Calculated properties

[r²SCAN+SOC] TiNb2 [Cmcm], -1% biaxial strain in the (100) plane: DOS near EF (about ±0.2 eV) = 1.370 states/eV per atom
[PET-OMat-S (machine-learned potential)] H6Rb3Re [Fm-3m, No. 225]: longitudinal acoustic velocity (polycrystalline average) = 3.038 km s⁻¹, speed of sound (shear waves, polycrystal) = 1.632 km s⁻¹, Debye temperature from elastic constants = 206.7 K
[HSEsol] Co5Ni3Pt2 [Amm2, No. 38] (remark: doubtful: the cells may be in different spin or electronic states, so their differences needn't come from the stated change): magnetic moment per atom = 1.3 μB/atom
[CAM-B3LYP] stibnite antimony(III) sulfide: calculated smallest direct gap = 4.518 eV; vs measured: smallest direct gap 1.72 eV (single crystal, optical absorption)
[EAM (force field)] trinickel aluminide (Ni3Al) [Cmmm, No. 65]: volume = 11 Å3/atom
[rev-vdW-DF2] Hf2NbSe2Te4 [P3m1], +3% biaxial strain in the (0001) plane: volume = 28 Å3/atom
[DFT (PBE)] Co2Hf8MnNi [C222, No. 21]: formation enthalpy = -0.2 eV atom⁻¹
[HSE06 hybrid DFT] Fe3MnSe4 [P-42m, No. 111] (remark: doubtful): formation enthalpy = -0.7 eV atom⁻¹
[PET-OMat-S (machine-learned potential)] FeGa3Ir2 [P4/mmm, No. 123]: formation enthalpy = -0.3 eV atom⁻¹
[r²SCAN+D3(BJ)-ATM] Sn2Ta [Fddd, No. 70]: DOS near EF (about ±0.4 eV) = 0.469 states/eV per atom
[DFT (PBEsol)] Nb3Sb2 [R-3m, No. 166]: lowest zone-center optical phonon frequency (negative if imaginary) = 58.48 cm-1
[PET-OMat-S (machine-learned potential)] Mn3Ru4Zn [R-3m, No. 166]: formation enthalpy = 0.0 eV atom⁻¹